formula; symmetry; case; experiment; functional; result
C2 N2 Nb1 W3; Pmm2, orthorhombic; +2% biaxial strain in the (001) plane; -; MS2; density of states within about 0.2 eV of the Fermi level 0.245 states/eV per atom
ordered In₀.₅Ga₁.₅O₃; Pc, monoclinic; on the lattice of Al3InO6; In0.5Ga1.5O3 (alloy): band gap = 4.55 eV (PLD film); GGA-PBEsol; calculated band gap 2.72 eV